Calculated properties

Formula	System	Theory	Remark	Energy required to break the bond at T = 0 K [eV]
the gas-phase dissociation Mo(O)H → MoO + H	-	B2GP-PLYP-D3(BJ)//ωB97X-D3(BJ)	not checked against measurements	2.93
GeF2 → GeF + F (gas phase)	-	CCSD(T)//ωB97X-D3(BJ)	not checked against measurements	5.67
Zn(NH2) → Zn + NH2 (gas phase)	-	CCSD(T)//ωB97X-D3(BJ)	not checked against measurements	1.05
B(CO) → B + CO (gas phase)	-	CCSD(T)//ωB97X-D3(BJ)	not checked against measurements	0.74
the gas-phase dissociation CH2=CMeCOOMe → CH3OCO + CH3CCH2	parent molecule: methyl methacrylate	B2GP-PLYP-D3(BJ)//ωB97X-D3(BJ)	not checked against measurements	4.29
dissociation of gaseous RuI(CO)3 into RuI(CO)2 and CO	-	CCSD(T)//ωB97X-D3(BJ)	not checked against measurements	1.29
the gas-phase dissociation PGMEA → CH3OCH2CHCH3 + OAc	parent molecule: 1-methoxy-2-propyl acetate	r²SCAN-D4//ωB97X-D3(BJ)	not checked against measurements	3.27
ZrCl3I → ZrCl2I + Cl (gas phase)	-	r²SCAN-D4//ωB97X-D3(BJ)	not checked against measurements	4.93